DFT results

At the r2SCAN meta-GGA level, the (11-20) face of trigonal ordered Sc0.5In0.5N (P3m1, trigonal) (3.6 Å thin film) shows a valence band maximum below the vacuum level of 4.61 eV.
At the HSEsol level, the (100) surface of InGa2As3 (Imm2) (6.1 Å film) shows a valence band maximum below the vacuum level of 5.36 eV.
At the r2SCAN meta-GGA level, the (010) face of orthorhombic SnS (Pnma, orthorhombic) (8.1 Å thin film) shows a valence band maximum below the vacuum level of 5.29 eV. As measured, SnS (Pnma) has an ionisation energy of 4.71 eV (single crystal, 300 K, XPS).
According to DFT (PBE), the (110) surface of SnGe (F-43m) (8.6 Å film, hydrogen-capped) has a valence band maximum below the vacuum level of 4.53 eV.
At the DFT (PBE) level, the (100) face of tetragonal ordered In0.4Ga0.6As (I-4m2, tetragonal) (4.1 Å thin film) shows a valence band maximum below the vacuum level of 4.94 eV.
According to DFT-LDA, the (11-20) face of rhombohedral Hg2AsI (R3m, rhombohedral) (4.5 Å thin film) has a valence band maximum below the vacuum level of 5.74 eV.
At the DFT (PBE) level, the (11-20) face of trigonal GeSi5 (P3m1, trigonal) (3.9 Å thick hydrogen-passivated film) shows a valence band maximum below the vacuum level of 5.10 eV.
According to HSE06@PBE, the (100) surface of CsCNS (Pnma) (8.2 Å film) has a valence band maximum below the vacuum level of 6.17 eV.
According to DFT-LDA, the (11-20) face of trigonal ScLuO3 (P3m1, trigonal) (6.9 Å thin film) has a valence band maximum below the vacuum level of 5.04 eV.
At the rev-vdW-DF2 level, a 2D sheet of trigonal Sc2Ge2S5 (P-3m1, trigonal) (1 monolayer) shows a valence band maximum below the vacuum level of 6.24 eV.
At the optB88-vdW level, a 2D sheet of rhombohedral Pt3Se4S2 (R3, rhombohedral) (1 monolayer) (remark: doubtful) shows a valence band maximum below the vacuum level of 5.86 eV.
According to r2SCAN+D3(BJ), a 2D sheet of hexagonal BiTeCl (P63mc, hexagonal) (3-layer) (remark: doubtful) has a valence band maximum below the vacuum level of 7.09 eV.
At the RPBE level, a 2D sheet of ordered Al0.375Ga0.625Te0.25Se0.25S0.5 (remark: doubtful) shows a valence band maximum below the vacuum level of 5.29 eV.
According to DFT (PBEsol), the (110) face of tetragonal Sc2YN3 (I4/mmm, tetragonal) (6.9 Å thin film) has a valence band maximum below the vacuum level of 3.21 eV.
According to LAK, the (11-20) face of hexagonal BeNaAs (P63/mmc, hexagonal) (5.7 Å thin film) has a valence band maximum below the vacuum level of 4.68 eV.
At the DFT-LDA level, the (010) face of monoclinic ordered Hf0.5Zr0.5O2 (P21/m, monoclinic) (5.4 Å thin film) shows a valence band maximum below the vacuum level of 5.70 eV.